Simulation summary

PBE+U gives CaTb3Mn4O12 (space group Pm) an energy of formation of -2.92 eV/atom.
DFT (PBEsol) predicts that trigonal HgZnSe2 (space group P3m1) (uniaxial [1-100] strain of -1.2%) has a volume of 25.4 Å³/atom.
DFT (PBE) predicts that LiNbO3-type MgSnO3 (uniaxial [0001] strain of -2%) has an energy relative to the unstrained cell of 2.820 meV/atom and a uniaxial stress, positive in tension of -3.951 GPa.
DFT (PBEsol) predicts that NaMnVF6 (space group P42nm) has a density of states within about 0.4 eV of the Fermi level of 0.458 states/eV per atom, a spin polarisation near the Fermi level of 100 % and a largest spin moment on one atom of 4.416 μB.